Simulation summary

| compound | space group | system | method | remark | result |
|---|---|---|---|---|---|
| AlIn2GaO6 | P-6m2 | Sn substituting for In, 1 in 6 | DFT (PBE) | - | unit cell dimension a 3.329 Å; c 12.25 Å; average bond length at the dopant site (6 nearest neighbors) 2.137 Å; relative change in volume per atom 1.265 % |
| Ge8S4Te3Se | Cm | - | GLLB-SC | - | calculated bandgap 0.80 eV |
| hexagonal Al$_{2}$C$_{3}$Cs$_{3}$Nb | P-62m, No. 189 | (10-10) facet, slab thickness = 16.1 Å | DFT (PBE) | doubtful: the cells may differ in a second way, such as a distortion that only some of them made, so their differences needn't come from the stated change | nearest-neighbor distance averaged over all atoms 2.503 Å; film thickness (nucleus to nucleus) 22.77 Å; shortest interatomic distance 1.872 Å |
| sphalerite-type cadmium(II) telluride | - | neutral antisite cadmium on the tellurium sublattice, cell size N$_{atoms}$ = 32 | DFT (r2SCAN) | - | largest atomic spin magnetic moment 0.145 Bohr magnetons |
| CsRbAu2 | P4/mmm | - | rSCAN | doubtful: it includes the strain energy of another functional's geometry | energy of mixing ΔE$_{mix}$ (reference states: CsAu and RbAu, both in space group Pm-3m) 7.675 meV/atom |
| rhombohedral HfNiO$_{3}$ | R-3, No. 148 | - | DFT (r2SCAN) | - | bulk modulus K 182 GPa |
| tetragonal Al$_{6}$Co | I4/mmm, No. 139 | (100) facet, slab thickness = 7.0 Å | DFT (PBEsol) | - | surface formation energy 1.60 J/m^2 |
| monoclinic Ge$_{2}$Sb$_{4}$SeTe$_{7}$ | Cm, No. 8 | - | optB88-vdW | doubtful: it includes the strain energy of another functional's geometry | enthalpy of formation -0.11 eV/atom |